Calculated properties

According to GGA-PBEsol, tetragonal rutile tin(IV) oxide has a hole effective mass (harmonic mean over directions) of 1.432 mₑ. At the WC level, LiYNCl (R3m) shows a hole effective mass (harmonic mean over directions) of 1.801 mₑ. At the LDA level, lanthanum aluminium oxide (LaAlO3) (No. 156) shows a hole effective mass (harmonic mean over directions) of 1.129 mₑ. According to GGA-PBEsol, Sc2Pb2Te5 (No. 8) has a hole effective mass (harmonic mean over directions) of 0.253 mₑ. According to GGA-PBEsol, a freestanding sheet of gallium monosulfide (GaS) (remark: doubtful) has a hole effective mass (harmonic mean over directions) of 3.419 mₑ. According to r²SCAN, perovskite potassium zinc trifluoride (No. 221) (ε_[001] = -0.75%, uniaxial) (remark: doubtful) has a hole effective mass (harmonic mean over directions) of 1.148 mₑ. According to GGA-PBEsol, Cs2PtC2 (P-3m1) (+1.5% uniaxial strain along [0001]) (remark: doubtful) has a hole effective mass (harmonic mean over directions) of 0.407 mₑ. At the GGA-PBEsol level, GeSi2O6 (No. 5) (remark: doubtful) shows a hole effective mass (harmonic mean over directions) of 3.397 mₑ. At the PBE+D2 level, Al3GaO6 (R3) shows a hole effective mass (harmonic mean over directions) of 1.797 mₑ. According to GGA-PBE, Zn3CdS2Se2 (No. 35) ((100)-plane biaxial strain: +2.4%, cell clamped out of plane) has a hole effective mass (harmonic mean over directions) of 0.261 mₑ, a total energy per atom referenced to zero strain of 10.54 meV atom⁻¹ and a ⟨σ_∥⟩ (tension positive) of 3.024 GPa. According to PBEsol+D3(BJ), AgLaSeTe (No. 14) has a hole effective mass (harmonic mean over directions) of 0.302 mₑ, a Voigt–Reuss–Hill shear modulus of 30.24 GPa, a Young's modulus (Voigt–Reuss–Hill average) of 78.12 GPa, a ν (Hill average) of 0.292 and a v_L (polycrystal) of 3.681 km s⁻¹. According to GGA-PBE, Hf3GeO8 (No. 215) ((111)-plane biaxial strain: -1%) (remark: doubtful) has a hole effective mass (harmonic mean over directions) of 2.671 mₑ. According to WC, fluorite CdF2 (Fm-3m) (-1.5% uniaxial strain along [110]) (remark: doubtful) has a hole effective mass (harmonic mean over directions) of 2.744 mₑ. According to GGA-PBE, AlYSc2O6 (No. 146) (remark: doubtful) has a hole effective mass (harmonic mean over directions) of 2.323 mₑ. At the r²SCAN level, InGa2P3 (No. 156) ((0001)-plane biaxial strain: -1.5%) shows a hole effective mass (harmonic mean over directions) of 0.251 mₑ. At the PBE+U level, copper divanadate (Cu2V2O7) (No. 12) (remark: doubtful) shows a hole effective mass (harmonic mean over directions) of 5.359 mₑ. According to GGA-PBEsol, zirconium(IV) silicate (ZrSiO4) (No. 88) (lattice parameters set to ZrGeO4 values) (remark: doubtful) has a hole effective mass (harmonic mean over directions) of 1.536 mₑ. According to LDA, AlNbO4 (Imm2) (+3% biaxial strain in the (001) plane, other dimensions held) (remark: doubtful) has a hole effective mass (harmonic mean over directions) of 1.711 mₑ. According to revPBE, Al2InGaN4 (No. 123) (P = 8 GPa) (remark: doubtful) has a hole effective mass (harmonic mean over directions) of 0.457 mₑ. According to rev-vdW-DF2, Ge4SSe2Te (No. 6) (+3.38% shear, axes [100] and [010]) has a hole effective mass (harmonic mean over directions) of 0.477 mₑ, a total energy per atom referenced to zero strain of 3.661 meV atom⁻¹ and a shearing stress of 1.442 GPa. According to GGA-PBE, phenacite-type trigermanium tetranitride ((0001)-plane biaxial strain: +2%) (remark: doubtful) has a hole effective mass (harmonic mean over directions) of 3.113 mₑ and a total energy per atom referenced to zero strain of 11.44 meV atom⁻¹. According to LDA, h-boron nitride (remark: doubtful) has a hole effective mass (harmonic mean over directions) of 0.910 mₑ. At the PBEsol+D3 level, S (P3221) shows a hole effective mass (harmonic mean over directions) of 1.378 mₑ. At the GGA-PBEsol level, HfY2SiO7 (No. 8) (remark: doubtful) shows a hole effective mass (harmonic mean over directions) of 1.666 mₑ.